Calculated properties

With GGA-PBEsol, we obtain for ScMnPd2 (P4/mmm) (remark: relaxed again into space group Pmmm) an intrinsic (phonon-limited) resistivity along the easy transport direction at 300 K of 9.47 uOhm cm, an unsigned mean current spin polarisation with phonon scattering alone of 0.00 % and a largest phonon-limited transport spin polarisation along any direction of 0.00 %. Calculations on Nb2Si3As (P4mm) (spin-orbit: if heavy) with r²SCAN yield an intrinsic (phonon-limited) resistivity along the easy transport direction at 300 K of 15.44 uOhm cm, a ρ_max/ρ_min over crystal directions of 5.59, a r2SCAN Ziman electron-phonon resistivity at 77 K, SOC-corrected where applicable of 1.80 uOhm cm, a r2SCAN phonon-limited temperature coefficient of resistivity α at 300 K with any correction for spin-orbit coupling of 0.408 % per K, a Drude relaxation time at 300 K (r2SCAN, with any spin-orbit correction) of 21.5 fs and an unscreened free-carrier plasma energy (r2SCAN meta-GGA, any SOC correction included) of 3.27 eV. Calculations on Mg10N (P-3m1) with GGA-PBEsol yield an intrinsic (phonon-limited) resistivity along the easy transport direction at 300 K of 6.92 uOhm cm, a ρ_max/ρ_min over crystal directions of 3.46, a ρph(77 K) from Ziman's resistivity formula of 1.17 uOhm cm, a phonon-limited temperature coefficient of resistivity α (300 K) of 0.379 % per K, a Drude relaxation time at 300 K of 19.4 fs and a Drude plasma frequency ωp from PBEsol of 5.28 eV. Calculations on ScZrN2 (P4/mmm) (spin-orbit: if heavy) with r²SCAN yield an intrinsic (phonon-limited) resistivity along the easy transport direction at 300 K of 15.99 uOhm cm, a ρ_max/ρ_min over crystal directions of 1.39, a r2SCAN Ziman electron-phonon resistivity at 77 K, SOC-corrected where applicable of 1.34 uOhm cm, a r2SCAN phonon-limited temperature coefficient of resistivity α at 300 K with any correction for spin-orbit coupling of 0.448 % per K, a Drude relaxation time at 300 K (r2SCAN, with any spin-orbit correction) of 7.8 fs and an unscreened free-carrier plasma energy (r2SCAN meta-GGA, any SOC correction included) of 5.95 eV. With r²SCAN, we obtain for Ti2SiC (P63/mmc) (spin-orbit: if heavy) an intrinsic (phonon-limited) resistivity along the easy transport direction at 300 K of 17.04 uOhm cm, a ρ_max/ρ_min over crystal directions of 1.11, a r2SCAN Ziman electron-phonon resistivity at 77 K, SOC-corrected where applicable of 1.91 uOhm cm, a r2SCAN phonon-limited temperature coefficient of resistivity α at 300 K with any correction for spin-orbit coupling of 0.413 % per K, a Drude relaxation time at 300 K (r2SCAN, with any spin-orbit correction) of 12.4 fs and an unscreened free-carrier plasma energy (r2SCAN meta-GGA, any SOC correction included) of 4.74 eV.